HCl-induced Zr–N bond rupture in the oxidized zirconium nitride surface model ZrF3-NHZr(OH)3 under aqueous conditions, via initial addition of the incoming ligand to the metal, 1 M etchant as a preformed complex, 3 added explicit waters
functional: PBE0-D3(BJ)/SMD//B3LYP-D4
remark: this method missed its lab check; the change with temperature is unreliable; the metal has fewer neighbors than in many solids, so may react far more easily than its film; the metal may hold too few waters; ωB97M-V's barriers on metals are below measured ones; forms with a further bridge, which can be much lower, were left out
log10 of the Eyring rate per bond in s⁻¹ (80 °C, 1 mol/L of preassociated etchant): 4.3

the aqueous oxidation of the Si-H bond of Si(OSiH3)3-H (a cluster model of silicon's native oxide) by peracetic acid, 3 further explicit waters, etchant at 1 mol/L, multistep oxidation
functional: r2SCAN-D4/SMD//B3LYP-D4
remark: this method missed its lab check; the change with temperature is unreliable
log10 of the Eyring rate per bond in s⁻¹ (80 °C, 1 mol/L of etchant): 1.8

aqueous cleavage of the Si-N bond of Si(OPO(OH)2)(OH)2-NHSiH3 (a cluster model of nitride in phosphoric acid) by water, +3 explicit H2O, pure H2O, associative
functional: PBE0-D3(BJ)/SMD//B3LYP-D4
remark: this method missed its lab check; the change with temperature is unreliable; ωB97M-V's Si-N barriers are far below those from measured etch rates
log10 of the Eyring rate per bond in s⁻¹ (80 °C, in pure water): 6.7
log10 of the Eyring rate per bond in s⁻¹ (160 °C, in pure water): 7.7

aqueous cleavage of the Si-O bond of SiF3-OSO2OH (a cluster model of SiO2 in sulfuric acid) by water (helped by H3PO4), 3 extra explicit H2O, [etchant] = 1 M, associative pathway
functional: ωB97M-V/C-PCM//B3LYP-D4
remark: this method missed its lab check; the change with temperature is unreliable; a lower path may exist
log10 of the Eyring rate per bond in s⁻¹ (80 °C, 1 mol/L of etchant): 8.2
log10 of the Eyring rate per bond in s⁻¹ (160 °C, 1 mol/L of etchant): 9.2

acid hydrolysis of the Ga–As bond in the GaAs cluster model Ga(OH)2(H2O)-AsH2 by aqueous H3O⁺, with 2 extra water molecules treated explicitly, 1 mol L⁻¹ etchant, via hydrolysis
functional: PBE0-D3(BJ)/SMD//B3LYP-D4
remark: this method missed its lab check; the change with temperature is unreliable; the metal has fewer neighbors than in many solids, so may react far more easily than its film; the metal may hold too few waters; ωB97M-V's barriers on metals are below measured ones
log10 of the Eyring rate per bond in s⁻¹ (80 °C, 1 mol/L of etchant): 3.6
log10 of the Eyring rate per bond in s⁻¹ (160 °C, 1 mol/L of etchant): 5.3

acid hydrolysis of the B–N bond in the SiBN cluster model B(OH)2-NHSiH3 by aqueous H3O⁺, 3 extra explicit H2O, [etchant] = 1 M, associative pathway
functional: PBE0-D3(BJ)/SMD//B3LYP-D4
remark: this method missed its lab check; the change with temperature is unreliable
log10 of the Eyring rate per bond in s⁻¹ (80 °C, 1 mol/L of etchant): 3.4
log10 of the Eyring rate per bond in s⁻¹ (160 °C, 1 mol/L of etchant): 3.5

aqueous cleavage of the Al-O bond of [AlF2(H2O)3-OH2]⁺ by water, water ligand exchange in neat water with 3 additional explicit waters
functional: r2SCAN-D4/SMD//B3LYP-D4
remark: this method missed its lab check; the change with temperature is unreliable; ωB97M-V's barriers on metals are below measured ones
log10 of the Eyring rate per bond in s⁻¹ (80 °C, in pure water): 7.9
log10 of the Eyring rate per bond in s⁻¹ (160 °C, in pure water): 7.6

HF-mediated Si–N bond cleavage in the Si(NH2)3-NH2 cluster model of SiN_x in water, 3 extra explicit H2O, [etchant] = 1 M, associative pathway
functional: LC-ωPBE-D3(BJ)/SMD//B3LYP-D4
remark: this method missed its lab check; the change with temperature is unreliable; ωB97M-V's Si-N barriers are far below those from measured etch rates
log10 of the Eyring rate per bond in s⁻¹ (80 °C, 1 mol/L of etchant): 9.6

the aqueous cleavage of the Si-Si bond of SiHF-Si on an edge of a ten-atom cage cut from silicon and capped with H, as on a (100) face (a cluster model of silicon) by water, 3 further explicit waters, in pure water, associative path
functional: LC-ωPBE-D3(BJ)/SMD//B3LYP-D4
remark: this method missed its lab check; the change with temperature is unreliable
log10 of the Eyring rate per bond in s⁻¹ (80 °C, in pure water): -2.0
log10 of the Eyring rate per bond in s⁻¹ (160 °C, in pure water): -0.8

Si–O bond cleavage in Si(OH)3-OSi(OH)3 (SiO2 cluster model) by HF with H3PO4 in aqueous solution, 3 additional explicit water molecules, 1 M preassociated etchant, associative pathway
functional: PBE0-D3(BJ)/SMD//B3LYP-D4
remark: this method missed its lab check; the change with temperature is unreliable
log10 of the Eyring rate per bond in s⁻¹ (80 °C, 1 mol/L of preassociated etchant): 2.8
log10 of the Eyring rate per bond in s⁻¹ (160 °C, 1 mol/L of preassociated etchant): 2.3

the aqueous cleavage of the Si-H bond of Si(GeH3)2(OH)-H (a cluster model of SiGe) by HF, 3 further explicit waters, etchant at 1 mol/L, associative path
functional: ωB97M-V/C-PCM//B3LYP-D4
remark: this method missed its lab check; the change with temperature is unreliable
log10 of the Eyring rate per bond in s⁻¹ (80 °C, 1 mol/L of etchant): 0.4

the aqueous cleavage of the Si-O bond of SiF3-OSi(OH)3 (a cluster model of SiO2) by HF with acetic acid, 3 further explicit waters, etchant at 1 mol/L, its parts already together, associative path
functional: PBE0-D3(BJ)/SMD//B3LYP-D4
remark: this method missed its lab check; the change with temperature is unreliable
log10 of the Eyring rate per bond in s⁻¹ (80 °C, 1 mol/L of preassociated etchant): 7.0

Si-O bond breaking by H3PO4(aq) in a cluster model of HSQ (SiH3-OSiH3), 3 additional explicit water molecules, 1 M etchant, direct pathway without adduct formation
functional: ωB97M-V/C-PCM//B3LYP-D4
remark: this method missed its lab check; the change with temperature is unreliable; a lower path may exist
log10 of the Eyring rate per bond in s⁻¹ (80 °C, 1 mol/L of etchant): 1.2
log10 of the Eyring rate per bond in s⁻¹ (160 °C, 1 mol/L of etchant): 1.6

Si-Si bond oxidation by H2O2 in water (silicon cluster model SiH2F-SiH3), microsolvated by 3 additional H2O, c(etchant) = 1 mol/L, oxidation in multiple steps
functional: LC-ωPBE-D3(BJ)/SMD//B3LYP-D4
remark: this method missed its lab check; the change with temperature is unreliable
log10 of the Eyring rate per bond in s⁻¹ (80 °C, 1 mol/L of etchant): -5.1

aqueous cleavage of the Si-P bond of SiH2(OH)-PH2 (a cluster model of phosphorus-doped silicon) by HF, 3 extra explicit H2O, [etchant] = 1 M, associative pathway
functional: LC-ωPBE-D3(BJ)/SMD//B3LYP-D4
remark: this method missed its lab check; the change with temperature is unreliable
log10 of the Eyring rate per bond in s⁻¹ (80 °C, 1 mol/L of etchant): 3.4

reaction SiH2(OH)-Si(OH)3 + F⁻ (Si-Si cleavage, aqueous, Si cluster model), 3 extra explicit H2O, [etchant] = 1 M, associative pathway
functional: PBE0-D3(BJ)/SMD//B3LYP-D4
remark: this method missed its lab check; the change with temperature is unreliable
log10 of the Eyring rate per bond in s⁻¹ (80 °C, 1 mol/L of etchant): -0.5